{"compound": "PbSiGeC", "space_group": "I2₁2₁2₁", "method": "vdW-DF-cx", "remark": "doubtful: it includes the strain energy of another functional's geometry", "energy of mixing from PbSiGe2 and PbSiC2 in the P-4m2 structure [meV/atom]": 104.3}
{"compound": "Pb₂Si₂GeC₃", "space_group": "Fmm2", "method": "r2SCAN", "remark": "doubtful: it includes the strain energy of another functional's geometry", "energy of mixing from PbSiGe2 and PbSiC2 in the P-4m2 structure [meV/atom]": 166.8}